Simulation summary

According to r2SCAN+rVV10 shifted to the HSE06 gap, C12H14O2 in P-1 has a refractive index at 31° from [001] at a wavelength of 589 nm of 1.54, a real part of the refractive index at 589 nm with the electric field 38° off the b axis of 1.82 and a refractive index at 60° from [001] at a wavelength of 589 nm of 2.47.